Computed values

When ZrHfN2 (No. 187) is calculated with DFT-PBEsol, the V/N is 11.6 Å3/atom.
When Sb4PO4Cl (No. 12) is calculated with DFT-PBEsol (remark: doubtful: it includes the strain energy of another functional's geometry), the heat of formation is -0.92 eV/atom.
When Cd5Mg3Te8 (No. 6) is calculated with HSE06@PBE, the computed direct band gap is 1.831 eV.
When Sc2PBr (No. 123) (4 GPa) is calculated with RPBE, the DOS near E_F (about ±0.2 eV) is 1.185 states/eV per atom and the mean magnitude of the group velocity on the Fermi surface is 2.643 10⁵ m/s.